First-principles data

At the WC level, LaAlS3 [R-3c] shows an effective mass of electrons of 0.75 m0.

At the r²SCAN+D3(BJ) level, Zr₃NbC₂N₂ (112̄0) [No. 187] (6.3-Å-thick slab) shows a γ_surf of 3.34 J m⁻².

According to r²SCAN, Sn substituting for Ga in Co2Ga2Ge [P-3m1] (1 in 12) has a unit-cell parameter a of 3.968 Å, a unit-cell parameter c of 4.949 Å, a mean dopant–neighbour distance over the 11 closest atoms of 2.739 Å and a ΔV_atom/V_atom of 1.604 %.

According to GGA-PBEsol, tantalum at the zirconium position (Ta_Zr) (12-fold site) in Zr₃TiRh₄ [No. 123] (substitution level 1/12) (remark: doubtful) has an energy of substitution of 0.79 eV.

According to HSE, nitrogen at the carbon position (N_C) (next to 6 Hf) in Hf₂Ta₄C₅ [No. 12] (substitution level 1/15) has an energy of substitution of -1.47 eV.

According to v2-sregTM, Ti₃Cr₃CN₅ [No. 156] (remark: not the ground state) has a DOS near EF (about ±0.4 eV) of 0.454 states/eV per atom, a spin polarisation near the Fermi level of 38.22 % and a maximum site-projected spin moment of 2.721 μ_B.

According to GGA-PBEsol, a neutral missing selenium atom (v_Se) in CuAlSe₂ [No. 84] (32-atom cell, μi = μi(pure element)) has a formation energy E_f of 2.24 eV.

At the GGA-PBEsol level, palladium at the nickel position (Pd_Ni) in Ni₂VPO₇ [No. 8] (substitution level 1/6) (remark: doubtful: a missing or small moment may come from starting with too little spin, or none) shows an energy of substitution of 1.35 eV.

At the vdW-DF-C09 level, the (110) surface of Pd2Au3CuSn6 [C2/m] (12.3 Å film) shows a DOS near EF (about ±0.2 eV) of 0.449 states/eV per atom.

At the optB88-vdW level, Co₄Hf₂SiGe₃ [No. 38] shows a calculated VBM–CBM gap of 0.00 eV.

According to GGA-PBEsol, Al₂Te₂Se [No. 109] (remark: doubtful) has an effective mass of electrons of 0.42 m0.

Experimentally, SiC (R3m) has a band gap of 2.85 eV (21R, indirect, exciton energy gap (exciton binding energy not added), low temperature, optical absorption and luminescence). At the RS-DDH level, 21R-SiC shows a calculated largest energy gap near the Fermi level of 2.855 eV and a calculated HOMO-LUMO energy gap ΔEHL of 2.855 eV.